{"formula": "SnTiSi2O8", "sg": "C2", "case": "with the lattice vectors of SnSi2GeO8", "xc": "DFT-r2SCAN", "average nearest-neighbor distance [Å]": 1.666, "mean distance between the titanium site and the 4 closest atoms [Å]": 1.808}
{"formula": "Sn3BaO4", "case": "freestanding sheet", "xc": "DFT-PBE", "average nearest-neighbor distance [Å]": 2.218, "thickness between the outermost atoms [Å]": 2.469, "lattice parameter a [Å]": 4.339, "b [Å]": 7.338, "mean distance between the barium site and the 4 closest atoms [Å]": 2.521}
{"formula": "LaLuAl2O6", "sg": "R32", "case": "+2% uniaxial strain along [0001], other dimensions held", "xc": "DFT-PBEsol", "average nearest-neighbor distance [Å]": 1.986, "min. Lu–1NN distance [Å]": 2.223, "longest Lu–neighbour distance in the first coordination sphere [Å]": 2.223}
{"formula": "Hf2GeTiO8", "sg": "Pmm2", "case": "with the lattice vectors of Hf2ZrTiO8", "xc": "DFT-PBEsol", "average nearest-neighbor distance [Å]": 1.985, "mean distance between the germanium site and the 4 closest atoms [Å]": 1.962}